Simulation summary

- perovskite BaZrO3 with 6 Sn for Zr in 8 formula units, one quasi-random cell, stress-free: DFT-PBEsol (remark: not checked against measurements) energy measured from the phase-separated perovskites 0.25 BaZrO$_{3}$ + 0.75 BaSnO$_{3}$ -61.1 meV per formula unit